Computed values

- single Cu adatom on clean tetragonal W2N(001) (β-Mo2N structure): transition-state theory on r2SCAN+rVV10 with rev-vdW-DF2's prefactor (remark: this method missed its lab check on barriers; the program warned about an electronic state; the slab's magnetism may be an artefact; the surface is metastable, as it has a lower form) rate per path of hopping in the second easiest direction (25 °C) 1.2e-06 s⁻¹, rate per path of hopping in the second easiest direction (100 °C) 0.0074 s⁻¹, rate per path of hopping in the second easiest direction (250 °C) 160 s⁻¹, rate per path of hopping in the second easiest direction (400 °C) 40000 s⁻¹
- individual palladium atom on otherwise adsorbate-free silicon (100) with rows of buckled dimers forming a p(2×2) structure: transition-state theory on PBEsol with r2SCAN+rVV10's prefactor (remark: the same calculation in r2SCAN+rVV10 missed its lab check on barriers) rate per path of hopping in the second easiest direction (25 °C) 0.0071 s⁻¹, rate per path of hopping in the second easiest direction (100 °C) 5.5 s⁻¹, rate per path of hopping in the second easiest direction (250 °C) 11000 s⁻¹, rate per path of hopping in the second easiest direction (400 °C) 720000 s⁻¹
- lone silver adatom on otherwise adsorbate-free β-Mo2N(001): transition-state theory on rev-vdW-DF2 (remark: the same calculation in r2SCAN+rVV10 missed its lab check on barriers) rate per path of hopping in the second easiest direction (25 °C) 0.0062 s⁻¹, rate per path of hopping in the second easiest direction (100 °C) 6.4 s⁻¹, rate per path of hopping in the second easiest direction (250 °C) 18000 s⁻¹, rate per path of hopping in the second easiest direction (400 °C) 1.4e+06 s⁻¹
- isolated Mn adatom on the bare GaN(10-10) surface: transition-state theory on r2SCAN+rVV10 (remark: this method missed its lab check on barriers; the prefactor is assumed, and may be tenfold off) rate per path of hopping in the second easiest direction (25 °C) 5.5e-13 s⁻¹, rate per path of hopping in the second easiest direction (100 °C) 7.5e-08 s⁻¹, rate per path of hopping in the second easiest direction (250 °C) 0.058 s⁻¹, rate per path of hopping in the second easiest direction (400 °C) 110 s⁻¹
- F/NiSi(010) (single adatom, clean surface, Pnma setting with b shortest): transition-state theory on RPBE with r2SCAN+rVV10's prefactor (remark: the same calculation in r2SCAN+rVV10 missed its lab check on barriers; probably depends on the cell's size; the thin slab distorts; the surface is metastable, as it has a lower form) rate per path of hopping in the second easiest direction (25 °C) 9.1e-22 s⁻¹, rate per path of hopping in the second easiest direction (100 °C) 5.8e-15 s⁻¹, rate per path of hopping in the second easiest direction (250 °C) 3.4e-07 s⁻¹, rate per path of hopping in the second easiest direction (400 °C) 0.0070 s⁻¹
- isolated Mo adatom on Ir(110): transition-state theory on PBEsol (remark: the same calculation in r2SCAN+rVV10 missed its lab check on barriers) rate per path of hopping in the second easiest direction (25 °C) 8.6e-21 s⁻¹, rate per path of hopping in the second easiest direction (100 °C) 2.6e-14 s⁻¹, rate per path of hopping in the second easiest direction (250 °C) 6.6e-07 s⁻¹, rate per path of hopping in the second easiest direction (400 °C) 0.0082 s⁻¹
- isolated H adatom on W(110): transition-state theory on r2SCAN+rVV10 (remark: this method missed its lab check on barriers) rate per path of hopping in the second easiest direction (25 °C) 2.1e+09 s⁻¹, rate per path of hopping in the second easiest direction (100 °C) 1.3e+10 s⁻¹, rate per path of hopping in the second easiest direction (250 °C) 9.9e+10 s⁻¹, rate per path of hopping in the second easiest direction (400 °C) 3.2e+11 s⁻¹
- a single Mn adatom on bare AlN(10-10): transition-state theory on PBEsol with r2SCAN+rVV10's prefactor (remark: the same calculation in r2SCAN+rVV10 missed its lab check on barriers; the prefactor is assumed, and may be tenfold off) rate per path of hopping in the second easiest direction (25 °C) 2.3e-12 s⁻¹, rate per path of hopping in the second easiest direction (100 °C) 1.6e-07 s⁻¹, rate per path of hopping in the second easiest direction (250 °C) 0.051 s⁻¹, rate per path of hopping in the second easiest direction (400 °C) 57 s⁻¹
- a single Mo adatom on Rh(110): transition-state theory on r2SCAN+rVV10 with PBEsol's prefactor (remark: this method missed its lab check on barriers; the adatom is metastable, as it's lower once it enters or rearranges the surface; the slab's magnetism may be an artefact) rate per path of hopping in the second easiest direction (25 °C) 6.1e-17 s⁻¹, rate per path of hopping in the second easiest direction (100 °C) 3.2e-11 s⁻¹, rate per path of hopping in the second easiest direction (250 °C) 0.00010 s⁻¹, rate per path of hopping in the second easiest direction (400 °C) 0.42 s⁻¹
- isolated Ru adatom on Cu(110): transition-state theory on PBEsol with r2SCAN+rVV10's prefactor (remark: the same calculation in r2SCAN+rVV10 missed its lab check on barriers; the adatom is metastable, as it's lower once it enters or rearranges the surface) rate per path of hopping in the second easiest direction (25 °C) 2.3e-25 s⁻¹, rate per path of hopping in the second easiest direction (100 °C) 7.3e-18 s⁻¹, rate per path of hopping in the second easiest direction (250 °C) 2.5e-09 s⁻¹, rate per path of hopping in the second easiest direction (400 °C) 0.00014 s⁻¹
- lone Ir adatom on Mo(110) with 0.5 ML of O preadsorbed at threefold hollows in a (2×1) pattern: transition-state theory on RPBE with r2SCAN+rVV10's prefactor (remark: the same calculation in r2SCAN+rVV10 missed its lab check on barriers; the adatom is metastable, as it's lower once it enters or rearranges the surface; the prefactor is assumed, and may be tenfold off) rate per path of hopping in the second easiest direction (25 °C) 1.9e-14 s⁻¹, rate per path of hopping in the second easiest direction (100 °C) 3.3e-09 s⁻¹, rate per path of hopping in the second easiest direction (250 °C) 0.0031 s⁻¹, rate per path of hopping in the second easiest direction (400 °C) 6.2 s⁻¹
- isolated Mo adatom on Ru(10-10): transition-state theory on RPBE with PBEsol's prefactor (remark: the same calculation in r2SCAN+rVV10 missed its lab check on barriers; the slab's magnetism may be an artefact) rate per path of hopping in the second easiest direction (25 °C) 2.4e-05 s⁻¹, rate per path of hopping in the second easiest direction (100 °C) 0.057 s⁻¹, rate per path of hopping in the second easiest direction (250 °C) 400 s⁻¹, rate per path of hopping in the second easiest direction (400 °C) 55000 s⁻¹